First-principles data

* the reaction CN* → C* + N* on Ir(100): rev-vdW-DF2 stretched C-N bond length in the TS geometry (bond breaking) 2.01 Å, rigid-slab imaginary frequency at the first-order saddle point, given as a positive number 525 1/cm, net Bader charge on the adsorbate in the activated complex -0.90 e, ZPVE correction to the forward barrier height -0.05 eV